formula, system, functional, remark, result
Cl-covered Ge(001)-2×1, "reaction SiH2(g) + Cl* → SiH2Cl* (insertion in a surface bond) at a surface Ge atom, 2.56 nm² cell", HSE06-D3(BJ)//r2SCAN+rVV10, not checked against measurements; a barrierless path may exist; a lower path may exist; other bonds change too, "activation energy from the start of the reaction path 1.25 eV; E_a,rev 2.41 eV"
a-SiO2 with 2.1 OSiMe3/nm² and 2.1 OH/nm², "etch step (*O)3Si(OH) + HF(g) + HF(g) → (*O)2SiF(OH) + *OH + HF(g) (HF breaking the Si-O back bond, with a second HF as the proton's relay), at the Si that starts bonded to O at 1.60, O at 1.61, O at 1.62 and O at 1.65 Å, whose 1.60 Å bond breaks, 1.45 nm² cell", HSE06-D3(BJ)//r2SCAN+rVV10, r2SCAN+rVV10 missed its lab check on barriers; a higher saddle may lie on the way; one patch of a glass that a learned potential made; one site of one small amorphous model, "activation energy E_a with respect to the adsorbed reactant state 1.56 eV; saddle-point energy relative to the separated-reactant asymptote 0.55 eV; backward activation energy E_a,b (adsorbed products as reference) 0.37 eV"
"Si(100)-(2×1), with one H on each dimer atom", "reaction Si-H* + Ge2H6 → Si-GeH3* + GeH4 (ligand exchange on a hydrogen-ended surface; GeH3 = germyl), 1.18 nm² cell", r2SCAN+rVV10, not checked against measurements, "reaction barrier with respect to the adsorbed initial state 2.40 eV; saddle-point energy relative to the reactant asymptote 2.04 eV; reverse energy barrier from the product state before desorption 1.02 eV; overall barrier height including desorption, max(E_j − E_i) over all states i and later states j 2.40 eV"